HSE06 predicts that O-deficient site (V_O) with 2 F added, close to the monoclinic HfO2(001)/a-SiO2 interface (within monoclinic HfO2, 0.8 Å away from interface no. 2) (remark: one site in one model; a lower state of another sort isn't counted; not checked against measurements) has a passivation reaction energy (negative if exothermic) exchanging atoms with F2 molecules (Fermi level at mid-gap of monoclinic HfO2) of -8.99 eV and a passivation reaction energy (negative if exothermic) from 2 HF, releasing H2 (Fermi level at mid-gap of monoclinic HfO2) of -3.18 eV.
r²SCAN predicts that a V_N–F complex near the Al2O3/GaN(0001) interface (4.1 Å deep in GaN, interface 1, Ga-face (0001) GaN/Al2O3) (remark: one site in one model; not checked against measurements) has an energy change upon passivation, with atoms supplied by or released as F2 molecules and the Fermi energy at the center of the GaN bandgap (negative when exothermic) of -4.36 eV and an energy of passivation by HF with release of 1/2 H2 (exothermic if negative), Fermi level at mid-gap of GaN of -1.55 eV.